When the reaction CH3NH2* → CH3NH* + H* on Si-terminated C49-TiSi2(021) (axes a < c < b) is calculated with rev-vdW-DF2, the N-H distance in the transition state (breaking bond) is 1.34 Å, the magnitude of the transition state's imaginary frequency (rigid slab) is 1184 cm-1, the net Bader charge on the adsorbate in the transition state is -0.43 e and the zero-point correction to the forward barrier is -0.18 eV.